Simulation summary

With r2SCAN, we obtain for the Ti_Ni substitutional defect at the (111) twin boundary in MnP-type NiSi (most stable site, solute coverage of 1 atom per 1.14 nm²) a shortest Ti-Si distance from the solute of 2.51 Å, a shortest Ti-Ni distance from the solute of 2.69 Å, a Bader charge of the Ti solute of 1.32 e, a Hirshfeld magnetic moment of the Ti solute of 0.00 μB and a Voronoi volume of the Ti solute of 14.4 Å³.